* CCCCC(a) → CCCC(a) + C(a), NiSi₂(111), Si termination: harmonic transition-state theory on optB88-vdW//rev-vdW-DF2 (remark: the same calculation in rev-vdW-DF2 missed its lab check on barriers; the surface itself rearranges) log10(k_f/s⁻¹) at 200 °C -6.0, log10(k_f/s⁻¹) at 300 °C -2.8, log10(k_f/s⁻¹) at 400 °C -0.6, log10 k_b (s⁻¹ per site, unit coverages) at 300 °C 7.7
* hydroxylated monoclinic HfO₂(001) with a bridging OH coverage of 7.6 per nm², etch step *Hf + *OH + HF(g) + H2O(g) → *Hf-F + H2O(g) + H2O(g) (HF turning OH into H2O, with H2O as the proton's relay), 1.06 nm² supercell: rev-vdW-DF2//r2SCAN+rVV10 (remark: not checked against measurements; a lower path may exist; the barrier may be largely the molecule's release from another site) activation energy from the adsorbed state 0.10 eV, energy of the TS referenced to the separated reactants -1.37 eV, reverse reaction barrier with the products still adsorbed 0.20 eV